r²SCAN predicts that a Ga atom (bonded to 4 O; 2.96 Å from the defect) at an O vacancy (charge +2; the missing O was bonded to 2 Ga; nearest metals Ga at 2.4 Å, Ga at 2.7 Å, Ga at 3.0 Å, Ga at 3.3 Å and Ga at 3.5 Å) in amorphous Ga2O3 (remark: such values missed their lab check; a learned potential made the glass) has a ⁷¹Ga quadrupolar coupling constant C_Q of -22.8 MHz and an electric field gradient asymmetry parameter of 0.47.
r²SCAN+rVV10 predicts that a slab model of the tetragonal HfO2 (100) surface (P42/nmc, free-standing, 8 cation layers) (hkl in the 3.6 × 3.6 × 5.2 Å cell setting, 3 H2O/37 Å² adsorbed on each face) (remark: this method missed its lab check; it may have no barrier to the lower form; only metastable) has a surface energy γ (mean of both faces, relative to the crystal and free H2O at 0 K) of -0.17 J m⁻².
r²SCAN+rVV10 gives the band of the rock of CH3 bonded to O (4 modes per cell) at the reacting site after the step O-H* + SiPh(OMe)3 → O-SiPh(OMe)2* + MeOH on amorphous SiO2 surface with 4.1 OH groups per nm² (1.5 nm² surface cell) (remark: not checked against measurements; one small patch, and a learned potential made the glass; the product may have lower forms) an I_IR per cell (E ⊥ surface) of 27 km/mol.
HISS predicts that extra O atom at an interstitial site near the amorphous Al2O3/amorphous InGaZnO4 interface (1.5 Å from interface 1 in a-InGaZnO4, bonded to 1 O for q = +2 and to 1 Al + 1 Ga for q = -2) (remark: one site in one model; shallow levels aren't counted; includes a wider rearrangement of the stack; the defect moves or rebonds away from this site; its depth differs with its charge) has a stable charge state at the VBM of amorphous InGaZnO4 of 2 e and a q at E_F = E_CBM of amorphous InGaZnO4 of -2 e.
r²SCAN+rVV10 gives Ce-doped tetragonal Hf0.5Zr0.5O2 (P42/nmc) with 6.25% of the cation sites substituted (ε_xx = ε_yy = -2% referred to the polar phase's (111) plane, this phase's own lowest-energy orientation, one SQS realization, Hf15Zr15Ce2O64) (remark: the tetragonal cell is distorted, and is tetragonal only on average) an effective coordination number of O of 3.2 and a mean bond distance of O to its bonded neighbours of 2.138 Å.
LDA on r²SCAN geometries gives slip by 1/2[1-10] on (111) in InSb (F-43m) (in the shuffle set, under 2% compressive biaxial strain in the plane) (remark: not checked against measurements) a γ_us (normal and lateral relaxation) of 504 mJ/m².
r²SCAN+rVV10 gives polar orthorhombic (Pca21) ZrO2 with Gd on 3.12% of the cation sites and Nb on 3.12% of the cation sites (stress-free, one quasi-random Zr30GdNbO64 cell) a mean Born charge of gadolinium of 4.10 e, a mean Born charge of zirconium of 5.38 e, a mean Born charge of niobium of 6.26 e and a mean Born charge of oxygen of -2.69 e.
optB88-vdW//rev-vdW-DF2 predicts that SiN(CH3)2* + H* → Si* + HN(CH3)2* on IrSi(011) (Si termination, cell with b < a < c) (remark: the same calculation in rev-vdW-DF2 missed its lab check) has a barrier height from the separately adsorbed reactants of 1.09 eV.